First-principles data

We ran DFT-PBEsol on the Σ3 (22-1)/(001)[1-10] asymmetric tilt grain boundary in fcc Cu (uniaxial strain along the GB normal at 0 K with no lateral strain, 42-site bicrystal supercell, shortest dimension 2.5 Å, 13 Å between GBs, E_cut = 450 eV, zero strain at the clean bicrystal length, positive in tension) (remark: not fully relaxed) and found that its tensile stress at 20.25% strain is 14.8 GPa and its tensile stress at 21% strain is 15.0 GPa.
When the Σ9 (221)[1-10] symmetric tilt grain boundary in fcc Al (pulled along its normal at 0 K with the lateral lattice held, 80-site bicrystal 5.6 Å across at its narrowest with boundaries 14 Å apart, 450 eV cutoff, strain counted from the clean bicrystal's length, tension positive) is calculated with DFT-PBEsol, the tensile stress at 0% strain is 0.6 GPa, the tensile stress at 3% strain is 3.4 GPa, the tensile stress at 6% strain is 5.3 GPa, the tensile stress at 9% strain is 7.0 GPa, the tensile stress at 12% strain is 7.4 GPa and the tensile stress at 15% strain is 8.0 GPa.